We ran DFT-r2SCAN on Ca2YIn (space group P4mm) and found that its incompressibility is 29 GPa. We ran DFT-r2SCAN on LiAc2PtO6 (space group P21/c) and found that its cell volume per atom is 12.7 Å3/atom. We ran r2SCAN+rVV10 on C16H11MnMoO9S2 (space group P-1) and found that its calculated band gap is 2.08 eV. When YCN$_2$F (space group Cmcm, orthorhombic) is calculated with DFT-r2SCAN, the cell volume per atom is 11.8 Å3/atom. We ran r2SCAN+rVV10 on AlLiRb$_2$As$_2$ (space group Ibam, orthorhombic) and found that its modulus of rigidity (G) is 16.4 GPa, its elastic modulus is 40.8 GPa, its transverse contraction ratio is 0.25, its mass per unit volume is 3.73 g/cm³, its modulus of hydrostatic compression is 26.6 GPa and its universal anisotropy is 1.1. We ran DFT-r2SCAN on Sr2PdPt4As3 (space group P-4m2) and found that its strontium 4d density of states at the Fermi energy per eV per strontium atom is 0.25, its palladium 4d density of states at the Fermi energy per eV per palladium atom is 0.57, its platinum 5d density of states at the Fermi energy per eV per platinum atom is 0.42, its arsenic 4s density of states at the Fermi energy per eV per arsenic atom is 0.044 and its arsenic 4p density of states at the Fermi energy per eV per arsenic atom is 0.41. When Mn$_2$Mo$_3$TiB$_4$ (space group Amm2, orthorhombic) is calculated with DFT-r2SCAN, the maximum spin moment within an atomic sphere is 2.64 μ_B and the energy difference E$_{non}$-AM − E$_{AM}$ between the most stable non-altermagnetic and altermagnetic orders is -23 meV per magnetic atom. We ran r2SCAN+rVV10 on La$_5$SeS$_4$ (space group Immm, orthorhombic) and found that its ε′(633 nm) is -3.0 and its absorptive part ε$_2$ of the complex permittivity for 633 nm light is 2.0. When CaYCuAs2 (space group P63mc) is calculated with DFT-r2SCAN, the perceptual lightness L* is 77, the a* value is -4, the colour coordinate b* is 15 and the chroma C* is 16. We ran DFT-r2SCAN on SnPd$_5$Mn (space group P4/mmm, tetragonal) (remark: metallic, and in good metals electrons carry most of the heat) and found that its Pugh's ductility index (B/G) is 3.04, its longitudinal wave velocity is 4.54 km/s, its shear wave velocity is 2.17 km/s, its v$_m$ is 2.44 km/s, its Debye temperature is 285 K and its minimum lattice contribution to the thermal conductivity is 0.76 W/(m K). When Cr$_3$Na$_3$GeSe$_8$ (space group R$\bar{3}$m, rhombohedral) is calculated with r2SCAN shifted to the HSE06 gap, the calculated energy difference ΔE (absorption onset minus band gap) is 0.08 eV, the absorption threshold for vertical transitions at α = 10 μm⁻¹ is 2.16 eV, the direct optical absorption coefficient α at λ = 589 nm is 6.9 per μm and the ideal PCE at 0.5 μm absorber thickness (direct transitions only) is 17.0 %. When C$_9$H$_9$Cl$_3$ (space group P$\bar{1}$, triclinic) is calculated with r2SCAN+rVV10, the Pugh's ductility index (B/G) is 2.56, the longitudinal wave velocity is 3.46 km/s, the shear wave velocity is 1.75 km/s, the v$_m$ is 1.96 km/s, the Debye temperature is 267 K and the minimum lattice contribution to the thermal conductivity is 0.81 W/(m K). We ran DFT-r2SCAN on CaAsN (space group P2$_1$/m, monoclinic) and found that its ε′(633 nm) is 6.6 and its absorptive part ε$_2$ of the complex permittivity for 633 nm light is 11. We ran DFT-r2SCAN on GaBiCa$_2$O$_6$ (space group P2$_1$/c, monoclinic) and found that its ΔE$_{hull}$ is 8 meV/atom, its cohesive energy (E$_{coh}$) is 4.84 eV atom⁻¹, its mass per unit volume is 6.21 g/cm³ and its heat of formation with spin-orbit effects included is -2.165 eV atom⁻¹. When C$_6$HCl$_6$N (space group Pbcm, orthorhombic) is calculated with r2SCAN+rVV10, the effective mass of holes in the b direction is 1.3 m_e and the m$_h$* along c is 1.7 m_e. We ran r2SCAN+SOC on Zr$_6$CoBr$_{15}$ (space group Im$\bar{3}$m, cubic) and found that its valence-band spin-orbit splitting Δ$_{SO}$ is 0.052 eV, its spin splitting of the valence band is 0.00 meV, its VB spin-splitting coefficient α is 0.00 eV Å, its conduction-band split-off energy is 0.012 eV and its spin-orbit-induced spin splitting in the conduction band is 0.00 meV.